We ran PBEsol on tetragonal Cs₂CrF₄ (space group I4/mmm, No. 139) (remark: not the ground state; doubtful) and found that its hole mass (harmonic mean over directions) is 2.997 m_e.
When CuAgCdSiSe2Te2 (space group Ama2) is calculated with HLE17, the hole mass (harmonic mean over directions) is 0.600 m_e.
We ran LDA on rhombohedral Mg₄Zn₃O₇ (space group R3̄m, No. 166) and found that its hole mass (harmonic mean over directions) is 1.160 m_e.
When C6Cl4O2 (space group P21/c) (at 4.5 GPa) is calculated with rVV10, the hole mass (harmonic mean over directions) is 1.463 m_e.
When monoclinic CH₇P₇O₄ (space group Pc, No. 7) ((100) plane strained biaxially by +2%) is calculated with r²SCAN+D3(BJ)-ATM, the hole mass (harmonic mean over directions) is 1.243 m_e.
We ran r²SCAN+rVV10 on tetragonal In₄Ga₃AlP₈ (space group P4̄m2, No. 115) and found that its hole mass (harmonic mean over directions) is 0.223 m_e.
We ran LMBJ on carbon dioxide-III (P = 4 GPa) and found that its hole mass (harmonic mean over directions) is 3.106 m_e.
We ran mBEEF on trigonal Ga₂SiGeO₆ (space group P31m, No. 157) and found that its hole mass (harmonic mean over directions) is 1.034 m_e.
When monoclinic C₂H₆Zn (space group P2₁/c, No. 14) (P = 4 GPa) is calculated with r²SCAN+D4 (remark: doubtful), the hole mass (harmonic mean over directions) is 1.589 m_e.
When BeCd2Se2Te (space group P3m1) (on the lattice of BeZn2Se2Te) is calculated with LDA, the hole mass (harmonic mean over directions) is 0.246 m_e.
We ran PBEsol on Ag3TlZrS4 (space group P-43m) (+1% biaxial strain in the (001) plane) and found that its hole mass (harmonic mean over directions) is 0.755 m_e, its energy relative to the unstrained cell is 1.101 meV/atom and its mean in-plane stress, positive in tension is 0.710 GPa.
We ran r²SCAN+D3(BJ) on orthorhombic C₈H₆Br₂N₂ (space group Pca2₁, No. 29) and found that its hole mass (harmonic mean over directions) is 1.636 m_e.
When cubic NaCaAs (space group F4̄3m, No. 216) is calculated with LDA (remark: doubtful), the hole mass (harmonic mean over directions) is 2.942 m_e.
When rhombohedral HgMg₄Se₂Te₃ (space group R3m, No. 160) (uniaxial strain ε = +0.8% along [112̄0]) is calculated with r²SCAN, the hole mass (harmonic mean over directions) is 0.296 m_e, the energy relative to the unstrained cell is 0.254 meV/atom and the uniaxial stress, positive in tension is 0.333 GPa.
When AsS3F (space group Pc) (on the lattice of PS3F) is calculated with r²SCAN+D3(BJ), the hole mass (harmonic mean over directions) is 0.605 m_e.
When triclinic C₂₀H₁₄N₄ (space group P1̄, No. 2) (P = 3 GPa) is calculated with rVV10, the hole mass (harmonic mean over directions) is 1.570 m_e.